Simulation summary

Task: estimate the optPBE-vdW result for the (110) facet of Al5 Ni1 Pt2 Ru2 (space group P4/mmm) (6.4 Å film) (remark: doubtful: it includes the strain energy of another functional's geometry).
Answer: surface formation energy 1.6 J/m²

Q: What does MACE-MPA-0 (machine-learned potential) give for a neutral ruthenium vacancy defect (11-fold site) in P4 Ru6 Sc1 (space group P-6m2) (33-atom cell, from the pure elements)?
A: The E_form is 1.4 eV.

Q: What does HSE06 give for a neutral niobium vacancy defect (next to 1 Ga, 2 Nb and 3 Sn) in Ga3 Nb10 Sn3 (space group P1) (32-atom cell, from the pure elements) (remark: doubtful: it includes the strain energy of another functional's geometry)?
A: The E_form is 2.1 eV.

Task: estimate the LDA result for Mg2Cd3SSe4 (space group R3m) (remark: doubtful: it includes the strain energy of another functional's geometry).
Answer: enthalpy of formation -0.8 eV/atom

Q: What does r2SCAN+SOC give for the (110) surface of MoRhPt (space group I4mm) (9.7 Å film)?
A: The theoretical band gap is 0.0 eV.

Q: What does mBEEF give for the (110) facet of Ag1 Al3 Cu1 (space group I4mm) (5.9 Å film)?
A: The density of states N(E) averaged over approximately EF ± 0.2 eV is 0.463 states/eV per atom.

Task: estimate the r²SCAN result for the (001) surface of K2NiF4 (space group I4/mmm) (13.0 Å film) (remark: not the ground state).
Answer: electron affinity (EA) 1.8 eV

Q: What does r²SCAN give for a substitutional gold impurity at the copper site (next to 6 Al and 6 Cu) in Ag1 Al3 Cu4 (space group P3m1) (25% Au)?
A: The lattice parameter a is 2.827 Å, the c-axis lattice parameter is 16.95 Å, the average of the 12 shortest interatomic distances from the doping site is 2.810 Å and the volume change per atom is 6.555 %.

Task: estimate the HSE12 result for Rh substituting for Pd (4-fold site) in Pd2Si (space group P31m) (1 in 18).
Answer: density of states N(E) averaged over approximately EF ± 0.4 eV 0.195 states/eV per atom

Task: estimate the HSE06 result for the (001) facet of Pd4 Si2 Sr1 (space group P42/mnm) (7.5 Å film).
Answer: density of states N(E) averaged over approximately EF ± 0.2 eV 0.286 states/eV per atom

Q: What does HSE06 give for a neutral Cu-on-Au antisite in AuCu4Si (space group C2/m) (24-atom cell) (remark: doubtful)?
A: The density of states N(E) averaged over approximately EF ± 0.4 eV is 0.290 states/eV per atom.

Task: estimate the PBEsol result for a substitutional gold impurity at the aluminum site in Al1 Nb1 Ru2 (space group Fm-3m) (1 in 8).
Answer: density of states N(E) averaged over approximately EF ± 0.4 eV 0.380 states/eV per atom

Task: estimate the PBEsol+U result for the (10-10) facet of F6 Ni1 Sn2 (space group P-3) (20.3 Å film).
Answer: magnetic moment 0.2 μB per atom

Task: estimate the LDA result for Co3 Ru2 (space group Immm) (remark: doubtful: it includes the strain energy of another functional's geometry).
Answer: enthalpy of formation 0.2 eV/atom

Task: estimate the SCAN+rVV10 result for a neutral magnesium vacancy defect (11-fold site) in Mg5 Sn2 (space group C2/c) (28-atom cell).
Answer: density of states N(E) averaged over approximately EF ± 0.4 eV 0.337 states/eV per atom

Task: estimate the HSE06 result for a substitutional gold impurity at the iron site in Fe1 Mn3 Si4 (space group R3) (1 in 4).
Answer: density of states N(E) averaged over approximately EF ± 0.4 eV 0.290 states/eV per atom, near-EF spin polarization -13.12 %, net magnetic moment of the simulation cell (spin only) 37.33 Bohr magnetons and maximum spin magnetic moment on a single atom 3.188 Bohr magnetons